Relaxed structures from a DFT study of Te on As's site at the Ga core of the Frank partial of vacancy type in GaAs (F-43m)

They can include metastable forms and reference structures, such as a clean host or a free molecule. Learned potentials proposed many of the starting structures, and made any amorphous part.

The defect in the dipole's cell (As307Ga308Te, charge +1), relaxed in r2SCAN:
616
Lattice="21.3215 -21.2769 -1.8854 20.0624 21.2769 1.9412 0 0 16.0337" pbc="T T T"
As 23.969 -11.874 0.05
Ga 26.288 -11.043 0.027
As 26.289 -8.585 0.032
Ga 28.535 -7.621 0.003
As 33.069 -7.479 0.028
Ga 7.864 -6.636 0.043
Ga 35.284 -6.318 0.036
As 28.507 -5.211 0.02
Ga 24.007 -4.546 0.04
As 7.915 -4.168 0.032
Ga 30.548 -3.885 0.016
As 35.303 -3.785 0.014
Ga 10.279 -3.616 -0.031
Ga 3.357 -2.955 0.03
As 24.097 -2.111 0.039
Ga 26.352 -1.218 0.011
As 3.499 -0.47 0.043
As 37.747 -0.362 0.038
As 19.11 -18.33 0.091
Ga 21.504 -17.573 0.094
As 21.586 -15.112 0.072
Ga 23.944 -14.336 0.06
Ga 16.947 -14.097 0.077
As 17 -11.633 0.07
Ga 19.347 -10.947 0.065
Ga 12.428 -10.397 0.078
As 19.379 -8.498 0.062
As 12.446 -7.944 0.09
Ga 21.701 -7.754 0.052
Ga 14.814 -7.387 0.059
As 21.708 -5.309 0.053
As 14.848 -4.957 0.061
Ga 17.193 -4.328 0.067
Ga 37.655 -2.866 0.055
As 17.248 -1.91 0.089
Ga 29.516 -1.711 0.054
Ga 19.56 -1.173 0.068
Ga 12.705 -0.597 0.095
Ga 14.957 2.113 0.216
As 12.602 1.733 0.871
Ga 9.473 7.56 1.784
As 7.359 6.18 1.938
As 14.093 7.647 1.923
As 9.532 10.018 1.874
As 16.309 11.015 1.948
Ga 11.687 11.309 1.908
Ga 27.46 -14.295 2.035
As 27.47 -11.794 2.04
Ga 29.683 -10.642 2.015
As 29.743 -8.181 2.031
Ga 25.15 -7.768 2.04
Ga 31.878 -6.852 2.04
As 25.15 -5.317 2.042
Ga 27.407 -4.391 2.026
As 31.836 -4.35 2.04
As 4.506 -3.833 2.032
Ga 34.063 -3.259 2.049
Ga 6.895 -3.164 2.034
As 27.714 -1.955 2.03
Ga 22.992 -1.247 2.048
As 7.174 -0.652 2.023
Te 34.03 -0.327 2.041
Ga 4.817 0.319 2.021
Ga 31.634 1.146 2.029
As 22.985 1.18 2.045
Ga 25.287 1.96 2.032
As 4.971 2.819 2.01
As 32.134 3.55 2.021
Ga 7.378 3.605 2.018
Ga 34.541 4.03 2.024
As 25.296 4.366 2.023
As 18.538 4.521 2.043
Ga 27.638 4.936 2.02
Ga 20.824 5.303 2.026
As 34.65 6.518 2.013
As 27.72 7.367 2.005
As 20.844 7.742 1.993
Ga 30.094 7.88 2.008
Ga 23.157 8.482 1.997
Ga 16.338 8.573 1.962
As 30.121 10.333 1.999
As 23.186 10.925 1.982
Ga 25.524 11.609 1.989
Ga 18.613 11.859 1.964
As 25.562 14.056 1.978
As 18.639 14.317 1.954
Ga 20.979 15.103 1.966
As 21.047 17.564 1.958
As 22.683 -18.405 2.103
Ga 17.96 -17.47 2.101
As 25.119 -15.148 2.067
As 18.067 -14.998 2.083
Ga 20.431 -14.27 2.079
As 20.481 -11.809 2.068
As 13.547 -11.33 2.07
Ga 22.818 -11.043 2.056
Ga 15.899 -10.711 2.074
As 22.841 -8.586 2.054
As 15.923 -8.263 2.074
As 8.957 -7.561 2.055
Ga 18.27 -7.621 2.068
Ga 11.308 -6.959 2.064
As 18.296 -5.185 2.071
As 11.325 -4.477 2.07
Ga 20.608 -4.454 2.06
Ga 13.734 -4.114 2.066
As 20.689 -2.018 2.062
As 13.709 -1.72 2.075
Ga 16.086 -1.078 2.081
Ga 38.966 0.473 2.051
As 16.257 1.313 2.092
Ga 18.522 2.092 2.062
Ga 13.995 5.253 2.126
As 11.571 4.739 2.537
As 12.746 1.495 3.386
As 10.849 6.877 3.662
Ga 12.898 8.267 3.906
As 12.892 10.7 3.923
As 15.153 14.231 3.944
As 17.511 17.592 3.949
As 19.974 20.878 3.949
Ga 26.276 -11.043 4.046
As 26.28 -8.582 4.047
As 12.448 -7.932 4.045
Ga 28.51 -7.588 4.032
As 33.074 -7.493 4.047
As 28.494 -5.188 4.04
Ga 24.012 -4.548 4.05
Ga 3.357 -2.958 4.029
Ga 29.515 -1.709 4
As 3.505 -0.475 4
Ga 1.169 0.4 3.997
As 26.386 1.156 4.048
Ga 15.042 2.107 4.027
As 8.556 2.612 4.046
Ga 3.754 3.652 3.996
As 28.725 4.125 4.046
As 21.913 4.453 4.037
Ga 24.216 5.197 4.044
Ga 17.432 5.341 4.045
As 31.204 6.965 4.023
Ga 33.572 7.489 4.022
As 24.269 7.625 4.002
As 17.439 7.774 3.987
Ga 26.606 8.283 3.988
Ga 19.734 8.583 3.998
As 26.639 10.715 3.987
As 19.748 11.032 3.975
Ga 29.012 11.259 4.001
Ga 15.133 11.751 3.952
Ga 22.074 11.797 3.983
As 22.12 14.254 3.973
Ga 24.474 14.971 3.983
Ga 17.47 15.117 3.957
Ga 19.881 18.4 3.958
As 19.114 -18.34 4.108
Ga 21.503 -17.578 4.109
As 21.583 -15.116 4.086
Ga 23.94 -14.34 4.075
Ga 16.947 -14.097 4.086
As 23.961 -11.876 4.064
As 17.002 -11.635 4.076
Ga 19.349 -10.946 4.073
Ga 12.435 -10.385 4.06
As 19.381 -8.498 4.07
Ga 21.704 -7.755 4.06
Ga 14.813 -7.367 4.085
Ga 7.857 -6.632 4.059
Ga 35.285 -6.32 4.073
As 21.712 -5.311 4.061
As 14.839 -4.931 4.094
Ga 17.19 -4.324 4.077
As 7.9 -4.16 4.063
Ga 30.546 -3.882 4.06
As 35.303 -3.786 4.087
Ga 37.654 -2.865 4.064
As 24.099 -2.113 4.053
As 17.247 -1.907 4.067
Ga 19.56 -1.167 4.056
Ga 26.356 -1.223 4.056
Ga 12.71 -0.789 4.135
As 37.747 -0.361 4.064
Ga 8.249 0.111 4.148
As 30.495 0.499 4.074
As 19.56 1.263 4.091
Ga 21.857 2.02 4.05
As 35.63 3.087 4.051
As 15.171 4.5 4.087
Ga 31.103 4.519 4.057
Ga 10.269 -3.64 4.176
Ga 35.461 0.587 4.199
Ga 11.03 3.087 4.252
As 10.353 -1.222 4.816
Ga 28.585 1.843 4.822
Ga 9.56 7.317 5.787
As 9.597 9.866 5.833
As 7.348 6.143 5.901
As 13.994 7.516 5.939
Ga 11.687 11.287 5.929
Ga 27.495 -14.314 6.048
As 27.488 -11.807 6.037
Ga 29.715 -10.675 5.958
As 29.771 -8.195 6.006
Ga 31.889 -6.801 6.04
Ga 27.404 -4.381 6.049
As 4.47 -3.848 6.042
As 27.746 -1.952 6.044
Ga 4.669 0.34 6.031
Ga 31.933 0.905 6.049
Ga 25.212 1.918 6.044
As 4.954 2.821 6
As 32.151 3.435 6.031
Ga 7.379 3.597 6.018
As 25.337 4.346 6.03
Ga 27.662 5.072 6.029
Ga 20.806 5.292 6.042
As 34.649 6.527 6.031
As 27.705 7.467 6.014
As 20.856 7.734 5.998
Ga 30.098 7.902 6.022
Ga 16.25 8.505 5.981
Ga 23.166 8.484 6.003
As 30.129 10.349 6.01
As 23.187 10.925 5.99
As 16.285 10.969 5.963
Ga 25.53 11.59 5.997
Ga 18.592 11.837 5.975
As 25.561 14.042 5.99
As 18.629 14.302 5.965
Ga 20.971 15.095 5.972
As 21.045 17.558 5.963
As 22.696 -18.404 6.116
Ga 17.939 -17.481 6.105
As 25.138 -15.148 6.076
As 18.061 -15.004 6.091
Ga 20.423 -14.272 6.087
As 20.478 -11.81 6.078
As 13.535 -11.305 6.079
Ga 22.812 -11.041 6.068
Ga 15.897 -10.723 6.08
As 22.839 -8.584 6.065
As 15.924 -8.281 6.077
Ga 25.147 -7.764 6.053
As 8.971 -7.566 6.062
Ga 18.269 -7.625 6.075
Ga 11.357 -7.088 6.077
As 25.149 -5.313 6.055
As 18.292 -5.192 6.077
As 11.41 -4.661 6.083
Ga 20.604 -4.46 6.066
As 31.887 -4.28 6.052
Ga 13.746 -4.01 6.101
Ga 6.837 -3.165 6.064
Ga 34.061 -2.971 6.066
As 20.661 -2.026 6.068
As 13.857 -1.567 6.143
Ga 22.97 -1.258 6.057
Ga 16.206 -1.035 6.088
As 6.925 -0.636 6.084
As 34.119 -0.335 6.079
Ga 38.986 0.456 6.077
As 22.938 1.168 6.052
As 16.056 1.367 6.134
Ga 18.387 2.107 6.08
Ga 34.522 4.048 6.055
As 18.508 4.533 6.07
Ga 13.9 5.068 6.073
As 12.108 3.43 6.385
As 10.384 -1.187 7.342
Ga 28.602 1.841 7.29
As 10.705 6.856 7.844
Ga 12.832 8.188 7.939
As 12.877 10.649 7.939
Ga 26.289 -11.042 8.046
As 26.291 -8.584 8.05
Ga 28.537 -7.617 8.026
As 28.512 -5.207 8.039
As 7.915 -4.167 8.049
Ga 10.279 -3.615 7.985
Ga 3.356 -2.955 8.048
Ga 29.54 -1.697 8.049
Ga 26.362 -1.221 8.042
Ga 8.336 0.207 7.963
Ga 1.171 0.4 8.04
As 30.527 0.507 8.038
As 26.391 1.158 8.038
As 8.587 2.819 8.046
As 35.619 3.052 8.044
Ga 3.774 3.653 8.006
As 28.73 4.136 8.016
As 21.92 4.451 8.04
Ga 31.116 4.495 8.025
Ga 24.22 5.196 8.016
As 31.207 6.95 8.02
Ga 33.566 7.51 8.028
As 24.266 7.625 8.013
As 17.448 7.774 7.982
Ga 26.603 8.282 8.034
Ga 19.74 8.581 7.992
As 26.636 10.713 8.012
As 19.749 11.029 7.981
Ga 29.006 11.257 8.012
Ga 15.115 11.733 7.963
Ga 22.072 11.793 7.99
As 15.152 14.219 7.966
As 22.111 14.247 7.981
Ga 24.46 14.96 7.987
Ga 17.468 15.118 7.966
As 17.509 17.593 7.961
Ga 19.885 18.4 7.967
As 20.008 20.878 7.961
As 19.109 -18.34 8.108
Ga 21.498 -17.575 8.111
As 21.585 -15.114 8.089
Ga 23.943 -14.336 8.077
Ga 16.945 -14.094 8.094
As 23.97 -11.874 8.067
As 17.001 -11.631 8.087
Ga 19.348 -10.945 8.082
Ga 12.426 -10.394 8.094
As 19.379 -8.497 8.079
As 12.445 -7.942 8.106
Ga 21.701 -7.753 8.07
As 33.07 -7.463 8.05
Ga 14.814 -7.386 8.076
Ga 7.864 -6.634 8.06
Ga 35.273 -6.275 8.07
As 21.708 -5.309 8.07
As 14.848 -4.957 8.078
Ga 24.008 -4.544 8.059
Ga 17.193 -4.328 8.083
Ga 30.553 -3.88 8.056
As 35.285 -3.742 8.07
Ga 37.642 -2.852 8.074
As 24.103 -2.11 8.056
As 17.248 -1.91 8.106
Ga 19.56 -1.173 8.085
Ga 12.704 -0.597 8.112
As 3.503 -0.471 8.061
As 37.714 -0.354 8.069
Ga 35.366 0.522 8.082
As 19.565 1.257 8.053
Ga 21.859 2.018 8.057
As 15.112 4.516 8.118
Ga 17.387 5.344 8.079
Ga 14.956 2.113 8.233
Ga 10.732 4.35 8.163
As 12.602 1.734 8.887
Ga 9.473 7.564 9.803
As 14.094 7.646 9.942
As 9.532 10.023 9.893
Ga 11.685 11.322 9.93
Ga 29.686 -10.628 10.032
As 29.761 -8.163 10.048
Ga 27.41 -4.387 10.043
As 4.506 -3.833 10.05
As 27.732 -1.955 10.047
As 7.176 -0.652 10.04
Ga 4.82 0.319 10.038
Ga 31.871 1.001 10.047
Ga 25.285 1.958 10.049
As 4.972 2.819 10.027
As 32.154 3.483 10.038
Ga 7.379 3.606 10.035
Ga 34.537 4.044 10.04
As 25.296 4.365 10.04
Ga 27.637 4.941 10.037
Ga 20.823 5.303 10.042
As 7.36 6.182 9.955
As 34.65 6.527 10.03
As 27.719 7.371 10.022
As 20.844 7.742 10.009
Ga 30.097 7.875 10.024
Ga 23.156 8.483 10.013
Ga 16.339 8.572 9.982
As 30.121 10.33 10.016
As 23.186 10.926 9.999
As 16.312 11.013 9.971
Ga 25.524 11.61 10.005
Ga 18.614 11.86 9.982
As 25.562 14.056 9.994
As 18.64 14.318 9.974
Ga 20.979 15.103 9.984
As 21.047 17.563 9.977
As 22.684 -18.405 10.118
Ga 17.941 -17.482 10.108
As 25.12 -15.147 10.083
As 18.064 -15.006 10.096
Ga 20.427 -14.273 10.094
Ga 27.461 -14.291 10.051
As 20.48 -11.811 10.084
As 27.474 -11.789 10.057
As 13.546 -11.326 10.087
Ga 22.817 -11.043 10.073
Ga 15.899 -10.71 10.09
As 22.842 -8.586 10.07
As 15.923 -8.262 10.091
Ga 25.151 -7.767 10.057
As 8.957 -7.56 10.071
Ga 18.27 -7.62 10.084
Ga 11.307 -6.959 10.081
Ga 31.891 -6.793 10.057
As 25.152 -5.316 10.059
As 18.295 -5.185 10.088
As 11.324 -4.477 10.087
Ga 20.608 -4.453 10.077
As 31.89 -4.279 10.057
Ga 13.734 -4.114 10.083
Ga 6.896 -3.164 10.051
Ga 34.053 -2.942 10.064
As 20.69 -2.018 10.078
As 13.708 -1.72 10.092
Ga 22.995 -1.247 10.065
Ga 16.085 -1.078 10.098
As 34.061 -0.307 10.058
Ga 38.959 0.458 10.068
As 22.983 1.179 10.061
As 16.256 1.312 10.108
Ga 18.521 2.091 10.078
As 18.537 4.52 10.059
Ga 13.995 5.253 10.145
As 11.571 4.741 10.555
As 12.746 1.495 11.402
As 10.849 6.879 11.678
Ga 12.898 8.271 11.922
As 12.892 10.704 11.94
Ga 28.513 -7.585 12.043
Ga 3.357 -2.958 12.045
Ga 29.539 -1.695 12.038
As 3.508 -0.475 12.016
Ga 1.173 0.399 12.008
Ga 35.365 0.524 12.033
Ga 15.042 2.106 12.044
As 35.619 3.055 12.044
Ga 3.754 3.653 12.012
Ga 31.115 4.493 12.048
As 31.207 6.949 12.033
Ga 33.57 7.495 12.032
As 24.268 7.626 12.018
As 17.442 7.771 12.004
Ga 26.605 8.285 12.004
Ga 19.735 8.583 12.015
As 26.639 10.717 12.003
As 19.75 11.032 11.992
Ga 29.012 11.26 12.015
Ga 15.131 11.761 11.969
Ga 22.075 11.797 12
As 15.15 14.242 11.96
As 22.121 14.253 11.99
Ga 24.474 14.971 12
Ga 17.467 15.125 11.973
As 17.505 17.596 11.965
Ga 19.875 18.4 11.975
As 19.974 20.877 11.966
As 19.114 -18.339 12.114
Ga 21.503 -17.578 12.122
As 21.584 -15.116 12.101
Ga 23.94 -14.34 12.091
Ga 16.947 -14.097 12.096
As 23.962 -11.876 12.08
As 17.002 -11.635 12.091
Ga 26.276 -11.041 12.061
Ga 19.349 -10.946 12.088
Ga 12.434 -10.385 12.077
As 26.282 -8.581 12.063
As 19.381 -8.498 12.086
As 12.448 -7.932 12.062
Ga 21.703 -7.755 12.076
As 33.075 -7.477 12.058
Ga 14.813 -7.367 12.101
Ga 7.857 -6.632 12.076
Ga 35.274 -6.277 12.072
As 21.712 -5.31 12.077
As 28.499 -5.185 12.055
As 14.839 -4.931 12.111
Ga 24.012 -4.546 12.064
Ga 17.19 -4.325 12.093
As 7.9 -4.16 12.08
Ga 30.552 -3.877 12.054
As 35.285 -3.743 12.063
Ga 37.641 -2.85 12.078
As 24.104 -2.112 12.07
As 17.247 -1.907 12.083
Ga 19.56 -1.167 12.072
Ga 26.365 -1.226 12.058
As 37.713 -0.352 12.068
As 30.528 0.507 12.055
As 26.39 1.153 12.059
As 19.559 1.262 12.108
Ga 21.855 2.02 12.065
As 8.556 2.612 12.063
As 28.73 4.13 12.056
As 15.172 4.498 12.104
As 21.912 4.453 12.053
Ga 24.215 5.197 12.058
Ga 17.433 5.339 12.063
Ga 10.269 -3.64 12.193
Ga 12.71 -0.789 12.152
Ga 8.249 0.112 12.165
Ga 11.03 3.087 12.269
As 10.353 -1.222 12.834
Ga 28.601 1.839 12.799
Ga 9.559 7.32 13.803
As 9.598 9.871 13.849
As 7.348 6.145 13.917
Ga 11.685 11.299 13.941
Ga 29.715 -10.675 13.973
As 29.771 -8.195 14.019
As 34.119 -0.335 14.036
Ga 4.669 0.34 14.047
Ga 31.933 0.905 14.047
As 4.954 2.821 14.016
As 32.15 3.434 14.046
Ga 7.379 3.598 14.035
Ga 34.521 4.048 14.031
As 25.337 4.346 14.043
Ga 27.662 5.072 14.038
As 34.649 6.527 14.038
As 13.995 7.515 13.954
As 27.705 7.467 14.027
As 20.857 7.734 14.016
Ga 30.098 7.901 14.025
Ga 16.251 8.503 13.995
Ga 23.166 8.484 14.02
As 30.129 10.349 14.022
As 23.187 10.924 14.007
As 16.287 10.967 13.974
Ga 25.53 11.59 14.014
Ga 18.593 11.838 13.991
As 25.561 14.042 14.008
As 18.63 14.302 13.979
Ga 20.972 15.094 13.989
As 21.045 17.557 13.978
As 22.695 -18.403 14.131
Ga 17.958 -17.469 14.113
As 25.138 -15.148 14.092
As 18.064 -14.996 14.105
Ga 20.427 -14.269 14.102
Ga 27.495 -14.314 14.064
As 20.479 -11.808 14.094
As 27.488 -11.807 14.053
As 13.537 -11.31 14.095
Ga 22.814 -11.04 14.084
Ga 15.898 -10.724 14.096
As 22.839 -8.583 14.081
As 15.924 -8.282 14.093
Ga 25.147 -7.763 14.068
As 8.971 -7.567 14.078
Ga 18.268 -7.626 14.092
Ga 11.357 -7.088 14.094
Ga 31.889 -6.801 14.054
As 25.149 -5.313 14.07
As 18.291 -5.193 14.094
As 11.41 -4.662 14.101
Ga 20.604 -4.46 14.082
Ga 27.404 -4.381 14.061
As 31.887 -4.28 14.057
Ga 13.746 -4.01 14.118
As 4.47 -3.848 14.058
Ga 6.837 -3.165 14.081
Ga 34.061 -2.971 14.061
As 20.661 -2.027 14.084
As 27.746 -1.952 14.064
Ga 22.97 -1.258 14.07
Ga 16.206 -1.035 14.105
As 6.925 -0.636 14.101
Ga 38.986 0.457 14.059
As 22.937 1.168 14.066
Ga 25.212 1.917 14.052
Ga 18.387 2.106 14.097
As 18.509 4.531 14.087
Ga 13.901 5.067 14.089
Ga 20.806 5.292 14.059
As 13.857 -1.567 14.159
As 16.057 1.366 14.151
As 12.109 3.429 14.402
Ga 28.585 1.845 15.267
As 10.384 -1.187 15.359
Ga 35.461 0.585 15.915
As 10.705 6.855 15.859
As 12.877 10.649 15.948
Ga 8.335 0.207 15.98
As 30.493 0.499 16.019
As 26.387 1.161 16.049
As 35.63 3.085 16.037
Ga 3.774 3.654 16.022
As 28.724 4.131 16.026
Ga 31.103 4.52 16.016
Ga 24.222 5.195 16.031
As 31.204 6.966 16.03
Ga 33.568 7.504 16.039
As 24.267 7.624 16.03
As 17.448 7.774 15.998
Ga 12.831 8.188 15.951
Ga 26.604 8.28 16.049
Ga 19.74 8.581 16.009
As 26.636 10.711 16.029
As 19.749 11.029 15.997
Ga 29.006 11.256 16.026
Ga 15.115 11.733 15.968
Ga 22.072 11.792 16.007
As 15.152 14.219 15.955
As 22.111 14.247 15.997
Ga 24.46 14.96 16.005
Ga 17.468 15.118 15.979
As 17.508 17.594 15.967
Ga 19.885 18.4 15.98
As 20.008 20.878 15.969
Ga 1.168 0.402 16.051
As 19.567 1.257 16.07
Ga 21.861 2.017 16.072
As 8.587 2.819 16.062
As 15.113 4.516 16.134
As 21.921 4.451 16.057
Ga 17.388 5.344 16.096
Ga 10.731 4.35 16.178
